formula	space group	case	theory	remark	result
Ag4Li3Zn	Im-3m	-	AM05	-	density of states within about 0.4 eV of the Fermi level 0.286 states/eV per atom
ZrTiVN3	P3m1	substitutional chlorine on the nitrogen site (Cl_N) (next to 3 Ti and 3 V), dopant: Cl, 8.33%	DFT-PBEsol	-	density of states within about 0.4 eV of the Fermi level 0.404 states/eV per atom; spin polarisation near the Fermi level 4.95 %; net spin moment of the cell 0.282 μB; largest spin moment on one atom 0.692 μB
MoReS2Te2	Imm2	-	DFT-PBEsol	doubtful: the average over energy may be far from the value at the Fermi level itself, and can even change the other way	density of states within about 0.4 eV of the Fermi level 0.396 states/eV per atom
BiCu	P63/mmc	neutral antisite copper on the bismuth sublattice (Cu_Bi), 32-atom supercell	DFT-PBEsol	-	density of states within about 0.4 eV of the Fermi level 0.393 states/eV per atom
Ti2Ga	P63/mmc	substitutional germanium on the gallium site (Ge_Ga), on 1 of 12 sublattice sites	DFT (r2SCAN)	-	density of states within about 0.4 eV of the Fermi level 0.938 states/eV per atom
Hf4AlNbC6	C2	-	DFT-PBE	-	density of states within about 0.4 eV of the Fermi level 0.175 states/eV per atom; energy of mixing from Hf5NbC6 and Al5NbC6 in the C2/m structure 53.72 meV/atom
orthorhombic PtSi	Pnma	neutral B interstitial, 32-atom cell	SCAN	-	density of states within about 0.4 eV of the Fermi level 0.262 states/eV per atom
SrGa2H2	P-3m1	neutral H interstitial, 30-atom cell	r²SCAN+D4	-	density of states within about 0.4 eV of the Fermi level 0.101 states/eV per atom
LiSr3IrO6	R-3c	-	DFT (LDA)	-	density of states within about 0.4 eV of the Fermi level 0.502 states/eV per atom; spin polarisation near the Fermi level -21.17 %; largest spin moment on one atom 0.646 μB
ordered W0.5Mo0.5	Ama2	-	DFT (r2SCAN)	-	density of states within about 0.4 eV of the Fermi level 0.466 states/eV per atom
ordered Mo0.5W0.5SiO4	Immm	-	DFT-PBEsol	-	density of states within about 0.4 eV of the Fermi level 0.271 states/eV per atom; spin polarisation near the Fermi level 5.31 %; largest spin moment on one atom 0.476 μB; energy of mixing from MoSiO4 and WSiO4 in the Cmmm structure -8.397 meV/atom
Ru5Pt	P-6m2	ε_biaxial = +1.5%, strain plane (0001)	DFT-PBE	-	density of states within about 0.4 eV of the Fermi level 0.980 states/eV per atom
Cu4Al3	R-3m	-	DFT-PBEsol	-	density of states within about 0.4 eV of the Fermi level 0.319 states/eV per atom
Pb3Ge8C	Pm	-	DFT-PBEsol	-	density of states within about 0.4 eV of the Fermi level 0.314 states/eV per atom
Al2Cu	P-3m1	substitutional tin on the aluminum site (Sn_Al), on 1 of 18 sublattice sites	DFT-PBE	-	density of states within about 0.4 eV of the Fermi level 0.263 states/eV per atom
GeSi4C	P3m1	neutral carbon vacancy (V_C), 24-atom supercell	DFT-PBEsol	doubtful	density of states within about 0.4 eV of the Fermi level 0.196 states/eV per atom